Simulation summary

[DD-RSH-CAM] tetragonal ordered Ga0.5Al0.5Sb (P-4m2), Zn_i defect, atomically ordered alloy (remark: a lower state may be missing; this method missed its lab check on levels): zero-phonon line for hole capture in charge state 0 = 0.98 eV, relaxation energy for hole capture in charge state 0 = 0.07 eV, photoluminescence peak energy for radiative recombination of a valence-band hole with the defect in charge state 0 = 0.91 eV, emission bandwidth at 300 K for hole capture by a center of charge 0 = 0.14 eV